Q: What does r2SCAN meta-GGA give for the recoil ejection of H from the surface of Si(111), with one H on each top Si atom, then modified (added HF: 0.9 per nm²) (kick along the outward normal to the H atom, which has 1 H-Si bond to the surface and lies 0.69 Å below the highest atom, 1.15 nm² cell at 0 K)?
A: The length of the H-Si bond anchoring it to the surface prior to recoil is 1.50 Å and the Bader charge on the kicked H atom before the kick is -0.60 e.